Simulation summary

We ran r2SCAN+rVV10 on a C atom (bonded to 2 O and C, and to W of the surface) of intact adsorbed CF3COOH on clean W(110) surface (adsorbate coverage of 0.88 per nm²) and found that its distance from C to its nearest bonded O neighbour is 1.43 Å, its maximum C–O bond length is 1.45 Å, its bonded C–C distance is 1.52 Å, its length of the C-W bond to the substrate is 2.20 Å and its z coordinate relative to the highest non-hydrogen atom of the slab without adsorbate is 1.9 Å.